Formula & Symmetry & System & Method & Computed energy gap [eV] \\
\hline
Ca$_{3}$Sc$_{2}$O$_{6}$ & I4/mmm, #139 & same cell size and shape as Ca$_{3}$Ga$_{2}$O$_{6}$ & DD-PBE0 & 5.11 \\
Ge$_{2}$Bi$_{2}$Te$_{5}$ & P1, #1 & P1 atomic arrangement with 61% mixed pairs & LAK & 0.43 \\